Q: What does r²SCAN give for V2Be3Si (space group P63/mmc)?
A: The ρ_calc is 4.30 g/cm³, the decomposition energy ΔE_d (compound minus competing phases) is -113 meV atom⁻¹, the cohesive energy of the solid is 4.70 eV per atom and the DOS(E_F) is 0.23 per eV per atom.

Q: What does r2SCAN+U give for Cu₂MgHfO₄ (space group P2/m, #10)?
A: The ρ_calc is 6.53 g/cm³ and the decomposition energy ΔE_d (compound minus competing phases) is 50 meV atom⁻¹.